Simulation summary

r2SCAN with HSE06 band edges gives N on O's site in Ba3SrZn2W2O12 in R3m (site 9b at 0.17 0.83 0.08, in the growth that favours it most) a midgap formation energy of 2.05 eV.